Simulation summary

formula & symmetry & method & result \\
\hline
N$_{2}$S$_{2}$Sr$_{5}$ & C2/m & r²SCAN+rVV10 & DOS effective mass m$_{d}$* of the conduction band 0.33 m0; 300 K effective density of conduction-band states N$_{C}$ 4.8e+18 cm⁻³; E$_{CB2}$ − E$_{CB1}$ 1.23 eV; m$_{h}$ 2.6 m0; valence-band density-of-states effective mass 2.9 m0; N$_{V}$ (300 K) 1.3e+20 cm⁻³ \\
Ca$_{3}$N$_{6}$SnZr$_{2}$ & C2/m & r2SCAN & DOS effective mass m$_{d}$* of the conduction band 0.71 m0; 300 K effective density of conduction-band states N$_{C}$ 1.5e+19 cm⁻³; E$_{CB2}$ − E$_{CB1}$ 1.04 eV; m$_{h}$ 0.93 m0; valence-band density-of-states effective mass 1.3 m0; N$_{V}$ (300 K) 3.8e+19 cm⁻³ \\
BaO$_{8}$P$_{2}$W & C2/m & r²SCAN+U & DOS effective mass m$_{d}$* of the conduction band 13 m0; 300 K effective density of conduction-band states N$_{C}$ 1.1e+21 cm⁻³; CB1–CB2 separation within the CBM spin channel 0.98 eV; m$_{h}$ 8.8 m0; valence-band density-of-states effective mass 6.6 m0; N$_{V}$ (300 K) 4.3e+20 cm⁻³ \\
KCuAlF6 & Pnma & r2SCAN & DOS effective mass m$_{d}$* of the conduction band 9.8 m0; 300 K effective density of conduction-band states N$_{C}$ 7.7e+20 cm⁻³; CB1–CB2 separation within the CBM spin channel 0.00 eV; m$_{h}$ 32 m0; valence-band density-of-states effective mass 18 m0; N$_{V}$ (300 K) 1.9e+21 cm⁻³ \\
MnC4H4O4·4H2O & P-1 & r²SCAN+U+rVV10 & DOS effective mass m$_{d}$* of the conduction band 2.0 m0; 300 K effective density of conduction-band states N$_{C}$ 6.9e+19 cm⁻³; CB1–CB2 separation within the CBM spin channel 0.43 eV; energy distance to the bottom of the conduction band of opposite spin 0.08 eV; m$_{h}$ 9.2 m0; valence-band density-of-states effective mass 5.7 m0 \\
lithium niobate-type zinc metagermanate & - & r2SCAN & DOS effective mass m$_{d}$* of the conduction band 0.26 m0; 300 K effective density of conduction-band states N$_{C}$ 3.3e+18 cm⁻³; E$_{CB2}$ − E$_{CB1}$ 3.68 eV; m$_{h}$ 3.0 m0; valence-band density-of-states effective mass 6.2 m0; N$_{V}$ (300 K) 3.9e+20 cm⁻³ \\
Cs2CeCl4F2 & C2/m, No. 12 & r²SCAN+rVV10 & DOS effective mass m$_{d}$* of the conduction band 43 m0; 300 K effective density of conduction-band states N$_{C}$ 7e+21 cm⁻³; E$_{CB2}$ − E$_{CB1}$ 0.15 eV; m$_{h}$ 5.3 m0; valence-band density-of-states effective mass 9.9 m0; N$_{V}$ (300 K) 7.8e+20 cm⁻³ \\
double perovskite barium manganese tungstate & - & r²SCAN+U & DOS effective mass m$_{d}$* of the conduction band 3.7 m0; 300 K effective density of conduction-band states N$_{C}$ 1.8e+20 cm⁻³; CB1–CB2 separation within the CBM spin channel 0.29 eV; m$_{h}$ 10 m0; valence-band density-of-states effective mass 17 m0; N$_{V}$ (300 K) 1.7e+21 cm⁻³ \\
silver(I) carbonate & C2/c & r2SCAN & DOS effective mass m$_{d}$* of the conduction band 0.58 m0; 300 K effective density of conduction-band states N$_{C}$ 1.1e+19 cm⁻³; E$_{CB2}$ − E$_{CB1}$ 2.81 eV; m$_{h}$ 1.7 m0; valence-band density-of-states effective mass 4.0 m0; N$_{V}$ (300 K) 2e+20 cm⁻³ \\
Al$_{2}$Br$_{8}$Co & C2/m & r²SCAN+U+rVV10 & DOS effective mass m$_{d}$* of the conduction band 21 m0; 300 K effective density of conduction-band states N$_{C}$ 2.4e+21 cm⁻³; CB1–CB2 separation within the CBM spin channel 0.30 eV; m$_{h}$ 5.9 m0; valence-band density-of-states effective mass 8.3 m0; N$_{V}$ (300 K) 6e+20 cm⁻³ \\
C2H6O6P2Pu & P21/c & r²SCAN+rVV10 & DOS effective mass m$_{d}$* of the conduction band 17 m0; 300 K effective density of conduction-band states N$_{C}$ 1.7e+21 cm⁻³; CB1–CB2 separation within the CBM spin channel 0.00 eV; energy distance to the bottom of the conduction band of opposite spin 0.97 eV; m$_{h}$ 12 m0; hole effective mass parallel to the layers 8.2 m0 \\
AsPSr$_{3}$ & P2$_{1}$/c & r²SCAN+rVV10 & DOS effective mass m$_{d}$* of the conduction band 0.25 m0; 300 K effective density of conduction-band states N$_{C}$ 3e+18 cm⁻³; E$_{CB2}$ − E$_{CB1}$ 0.33 eV; m$_{h}$ 2.0 m0; valence-band density-of-states effective mass 3.8 m0; N$_{V}$ (300 K) 1.9e+20 cm⁻³ \\
BaFe$_{4}$O$_{8}$Sr & Cmc2$_{1}$ & r²SCAN+U & DOS effective mass m$_{d}$* of the conduction band 18 m0; 300 K effective density of conduction-band states N$_{C}$ 2e+21 cm⁻³; CB1–CB2 separation within the CBM spin channel 0.00 eV; m$_{h}$ 9.2 m0; valence-band density-of-states effective mass 8.7 m0; N$_{V}$ (300 K) 6.5e+20 cm⁻³ \\
Br$_{3}$CsRbTl & P2$_{1}$/m & r²SCAN+rVV10 & DOS effective mass m$_{d}$* of the conduction band 5.9 m0; 300 K effective density of conduction-band states N$_{C}$ 3.6e+20 cm⁻³; E$_{CB2}$ − E$_{CB1}$ 0.00 eV; m$_{h}$ 5.6 m0; valence-band density-of-states effective mass 7.6 m0; N$_{V}$ (300 K) 5.2e+20 cm⁻³ \\
CsAgP2O6 & P21/c & r2SCAN & DOS effective mass m$_{d}$* of the conduction band 0.54 m0; 300 K effective density of conduction-band states N$_{C}$ 9.9e+18 cm⁻³; E$_{CB2}$ − E$_{CB1}$ 0.57 eV; m$_{h}$ 22 m0; valence-band density-of-states effective mass 12 m0; N$_{V}$ (300 K) 1.1e+21 cm⁻³ \\
BaSnTe$_{3}$ & C2/m & r²SCAN+rVV10 & DOS effective mass m$_{d}$* of the conduction band 0.37 m0; 300 K effective density of conduction-band states N$_{C}$ 5.6e+18 cm⁻³; E$_{CB2}$ − E$_{CB1}$ 0.34 eV; m$_{h}$ 0.63 m0; valence-band density-of-states effective mass 0.73 m0; N$_{V}$ (300 K) 1.5e+19 cm⁻³ \\